## tetragonal Mg (I4/mmm)
DFT-r2SCAN results
calculated band gap E<sub>g</sub>: 0.00 eV
measured: Mg (hex, P63/mmc): band gap 0 eV (a metal, no gap)

## K2Pb2TeSe2 (I212121)
r²SCAN+rVV10 results
magnetic moment per atom: 0.00 μB/atom

## pyrite-type PtP<sub>2</sub> (Pa-3)
DFT-HSE06 results
calculated smallest valence-to-conduction band separation at the same k-point: 2.12 eV

## trigonal CaAlSiH (P3m1)
DFT-r2SCAN results
r2SCAN electronic dielectric constant: 12.08